DFT results

initially clean Mo(100) surface with S at a coverage of 5.1 × 10¹⁴ cm⁻², recoil ejection of S from the surface, single trajectory, topmost S bonded to 5 Mo atoms of the slab and given 7.471 eV of kinetic energy along the outward normal, 0.79 nm² supercell, T = 0 K
functional: r2SCAN molecular dynamics
potential energy change ΔV at 96.02 fs along the trajectory: 6.73 eV

H-terminated Ge(100)-(2×1) (one H per dimer atom), recoil ejection of H from the surface, T = 0 K, cell area A = 1.28 nm², E_recoil = 3.311 eV, outward and ⊥ surface, outermost H bound to 1 surface Ge, single trajectory
functional: r2SCAN molecular dynamics
potential energy change ΔV at 2.26 fs along the trajectory: 1.00 eV
potential energy change ΔV at 5.24 fs along the trajectory: 2.24 eV
potential energy change ΔV at 9.65 fs along the trajectory: 2.78 eV
potential energy change ΔV at 15.81 fs along the trajectory: 3.01 eV

Cl-covered GaN(0001), θ = 0.75 per top Ga atom, recoil ejection of Ga from the surface, Ga kicked along the outward surface normal with 7.093 eV, bonded by 3 Ga-N and 2 Ga-Cl bonds, 2.12 Å beneath the topmost atom, 1.05 nm² supercell, T = 0 K, single trajectory
functional: r2SCAN molecular dynamics
remark: may be off, as the trajectory didn't conserve energy well
potential energy change ΔV at 219.34 fs along the trajectory: 5.28 eV
potential energy change ΔV at 373.72 fs along the trajectory: 5.89 eV
potential energy change ΔV at 424.24 fs along the trajectory: 5.51 eV
potential energy change ΔV at 488.8 fs along the trajectory: 6.17 eV

Cl-terminated Si(100)-(2×1) (one Cl per dimer atom), one impact of a neutral 25 eV Xe atom, normal incidence, aim point 0.1 Å from the highest-lying Si, line–atom distances 0.75 Å (Cl, 1.9 Å above top) and 0.10 Å (Si, at top), 0 K slab, depth = distance below the highest host atom, negative when above
functional: r2SCAN molecular dynamics
remark: one trajectory, not a mean
potential energy change ΔV at 621.2 fs along the trajectory: 8.57 eV

α-quartz SiO2(0001) (9.7 geminal silanols per nm²) with 9.7 OH per nm² replaced by Cl, one impact of a neutral 25 eV Ar atom, projectile launched perpendicular to the surface, aimed to miss chlorine at height 0.7 Å by 1.93 Å and oxygen at depth 1.4 Å by 0.54 Å, 0 K substrate, negative depths lie above the highest host atom
functional: r2SCAN molecular dynamics
remark: the total energy wasn't well conserved; one trajectory, not a mean
potential energy change ΔV at 1.2 fs along the trajectory: -0.02 eV
potential energy change ΔV at 7.1 fs along the trajectory: 0.03 eV
potential energy change ΔV at 13 fs along the trajectory: 0.43 eV
potential energy change ΔV at 19 fs along the trajectory: 1.73 eV
potential energy change ΔV at 25.1 fs along the trajectory: 3.44 eV
potential energy change ΔV at 31.4 fs along the trajectory: 4.99 eV

bare Rh(111), recoil ejection of Rh from the surface, kick along the outward normal to the Rh atom, which has 9 Rh-Rh bonds to the surface and is outermost, 0.75 nm² cell at 0 K, one trajectory after a recoil of 7.48 eV
functional: r2SCAN molecular dynamics
potential energy change ΔV at 15 fs along the trajectory: 0.64 eV
potential energy change ΔV at 30.61 fs along the trajectory: 1.65 eV
potential energy change ΔV at 44.8 fs along the trajectory: 2.55 eV
potential energy change ΔV at 64.11 fs along the trajectory: 3.80 eV
potential energy change ΔV at 83.07 fs along the trajectory: 4.81 eV
potential energy change ΔV at 110.9 fs along the trajectory: 5.83 eV

bare monoclinic HfO2(-111), one impact of a neutral 25 eV Ar atom, incident at 75° from the normal, on a line that passes 1.67 Å from Hf 0.9 Å below the top and 1.94 Å from O 0.4 Å below the top, slab at 0 K, depths below the host's highest atom, negative above it
functional: r2SCAN molecular dynamics
remark: the total energy wasn't well conserved; one trajectory, not a mean
potential energy change ΔV at 36.6 fs along the trajectory: 0.06 eV
potential energy change ΔV at 42.6 fs along the trajectory: 0.02 eV
potential energy change ΔV at 78.1 fs along the trajectory: 1.46 eV
potential energy change ΔV at 85.5 fs along the trajectory: 3.52 eV
potential energy change ΔV at 103.1 fs along the trajectory: 1.69 eV
potential energy change ΔV at 133.8 fs along the trajectory: 1.04 eV

bare wurtzite ZnO(10-10), recoil ejection of Zn from the surface, 10.81 eV recoil of an Zn lying 0.34 Å below the topmost atom (3 Zn-O bonds to the surface) at 50° to the outward normal, random open azimuth, 1.34 nm² supercell, 0 K, one trajectory
functional: r2SCAN molecular dynamics
remark: may be off, as the trajectory didn't conserve energy well
potential energy change ΔV at 14.52 fs along the trajectory: 1.77 eV
potential energy change ΔV at 29.77 fs along the trajectory: 4.13 eV
potential energy change ΔV at 45.56 fs along the trajectory: 5.38 eV
potential energy change ΔV at 65.9 fs along the trajectory: 6.47 eV
potential energy change ΔV at 94.42 fs along the trajectory: 6.89 eV
potential energy change ΔV at 127.39 fs along the trajectory: 7.09 eV

initially clean Al(111) surface with Cl at a coverage of 4.8 × 10¹⁴ cm⁻², recoil ejection of AlCl from the surface, kick along the outward normal to the group fragment of 1 Al and 1 Cl as a whole, which has 3 Al-Cl bonds to the surface and whose Al lies 2.08 Å below the highest atom, 0.83 nm² cell at 0 K, one trajectory after a recoil of 6.75 eV
functional: r2SCAN molecular dynamics
potential energy change ΔV at 12.98 fs along the trajectory: 1.20 eV
potential energy change ΔV at 25.93 fs along the trajectory: 2.89 eV
potential energy change ΔV at 45.68 fs along the trajectory: 4.47 eV
potential energy change ΔV at 207.19 fs along the trajectory: 2.94 eV
potential energy change ΔV at 225.35 fs along the trajectory: 3.71 eV
potential energy change ΔV at 275.06 fs along the trajectory: 5.66 eV

initially bare MgO(100), then modified (O replaced by 2 F: 11.4 per nm²), recoil ejection of MgF from the surface, kick along the outward normal to the group MgF as a whole with ligands that it shared with its neighbours, which has 4 Mg-F and 1 F-Mg bonds to the surface and whose Mg lies 0.45 Å below the highest atom, 1.41 nm² cell at 0 K, one trajectory after a recoil of 13.8 eV
functional: r2SCAN molecular dynamics
potential energy change ΔV at 6.96 fs along the trajectory: 0.91 eV
potential energy change ΔV at 14.26 fs along the trajectory: 2.49 eV
potential energy change ΔV at 20.67 fs along the trajectory: 3.89 eV
potential energy change ΔV at 28.68 fs along the trajectory: 5.28 eV
potential energy change ΔV at 38.25 fs along the trajectory: 6.42 eV
potential energy change ΔV at 49.17 fs along the trajectory: 7.22 eV

bare (100) face of W, one impact of a neutral 8 eV He atom, 0° off-normal, 0 K slab, initial line of flight 1.29 and 1.64 Å from two W atoms of the top layer, depth z positive into the slab from the outermost host atom
functional: r2SCAN molecular dynamics
remark: one trajectory, not a mean
potential energy change ΔV at 26.4 fs along the trajectory: 3.95 eV
potential energy change ΔV at 31 fs along the trajectory: 2.92 eV
potential energy change ΔV at 35.5 fs along the trajectory: 3.91 eV
potential energy change ΔV at 39.9 fs along the trajectory: 1.16 eV
potential energy change ΔV at 43.6 fs along the trajectory: 0.43 eV
potential energy change ΔV at 50.6 fs along the trajectory: 0.26 eV

4H SiC (0001) slab with one H on every top Si atom, recoil ejection of C from the surface, 19.71 eV primary knock-on atom C, 2.10 Å deeper than the outermost atom, 4 C–Si bonds to the slab, directed along the normal toward vacuum, 0.98 nm² cell, 0 K, one simulation
functional: r2SCAN molecular dynamics
potential energy change ΔV at 33.01 fs along the trajectory: 14.40 eV
potential energy change ΔV at 43.8 fs along the trajectory: 15.38 eV
potential energy change ΔV at 55.57 fs along the trajectory: 17.61 eV
potential energy change ΔV at 69.99 fs along the trajectory: 17.04 eV

clean Si0.5Ge0.5(100) p(2x2) slab with tilted dimers, one impact of a neutral 15 eV Ar atom, incident at 90° to the surface plane, undeflected path 0.80 and 1.81 Å from Ge atoms at the top and 1.5 Å below it, respectively, target temperature 0 K, depth increasing inward from the highest host atom
functional: r2SCAN molecular dynamics
remark: one trajectory, not a mean
potential energy change ΔV at 1.3 fs along the trajectory: 0.01 eV
potential energy change ΔV at 8.9 fs along the trajectory: 0.12 eV
potential energy change ΔV at 16.7 fs along the trajectory: 0.82 eV
potential energy change ΔV at 24.8 fs along the trajectory: 3.46 eV
potential energy change ΔV at 34.8 fs along the trajectory: 7.33 eV
potential energy change ΔV at 37.2 fs along the trajectory: 6.54 eV

surface of amorphous InGaZnO4, initially bare, with 7.7 HCl per nm² added, recoil ejection of ZnCl from the surface, Zn at z_top − 0.91 Å (z_top = highest atom), ZnCl kicked as one unit along the outward normal with its shared ligands, bonded to the surface via 1 Zn-O, 2 Zn-Cl and 1 Cl-Zn, A = 1.16 nm², T = 0 K, 5.208 eV recoil, single trajectory
functional: r2SCAN molecular dynamics
remark: may be off, as the trajectory didn't conserve energy well; a learned potential made the glass
potential energy change ΔV at 227.8 fs along the trajectory: 3.20 eV
potential energy change ΔV at 284.8 fs along the trajectory: 3.62 eV

clean RuO2(110) surface, recoil ejection of O from the surface, single trajectory, topmost O bonded to 2 Ru atoms of the slab and given 6.021 eV of kinetic energy along the outward normal, 1.18 nm² supercell, T = 0 K
functional: r2SCAN molecular dynamics
potential energy change ΔV at 6.6 fs along the trajectory: 1.52 eV
potential energy change ΔV at 14.87 fs along the trajectory: 3.43 eV
potential energy change ΔV at 26.24 fs along the trajectory: 4.70 eV
potential energy change ΔV at 39.36 fs along the trajectory: 5.22 eV
potential energy change ΔV at 60.36 fs along the trajectory: 5.51 eV

bare TiN(100) + 11.2 H/nm², recoil ejection of TiH from the surface, single-trajectory MD, 8.857 eV recoil of the whole TiH group along the outward surface normal, 4 Ti-N and 1 Ti-H bonds to the surface, Ti 2.67 Å below the highest atom, 0.71 nm² cell, 0 K
functional: r2SCAN molecular dynamics
potential energy change ΔV at 8.8 fs along the trajectory: 0.94 eV
potential energy change ΔV at 19.24 fs along the trajectory: 2.57 eV
potential energy change ΔV at 29.63 fs along the trajectory: 4.02 eV
potential energy change ΔV at 43.13 fs along the trajectory: 5.52 eV
potential energy change ΔV at 59.63 fs along the trajectory: 6.14 eV
potential energy change ΔV at 80.63 fs along the trajectory: 7.00 eV

bare (0001) face of Ru, one impact of a neutral 75 eV Ar atom, incident at 90° to the surface plane, undeflected path 0.77 and 1.30 Å from Ru atoms at the top and 2.0 Å below it, respectively, target temperature 0 K, depth increasing inward from the highest host atom
functional: r2SCAN molecular dynamics
remark: one trajectory, not a mean
potential energy change ΔV at 0.7 fs along the trajectory: -0.03 eV
potential energy change ΔV at 4.1 fs along the trajectory: -0.02 eV
potential energy change ΔV at 7.5 fs along the trajectory: 0.16 eV
potential energy change ΔV at 10.9 fs along the trajectory: 1.34 eV
potential energy change ΔV at 14.5 fs along the trajectory: 11.10 eV
potential energy change ΔV at 17.7 fs along the trajectory: 37.42 eV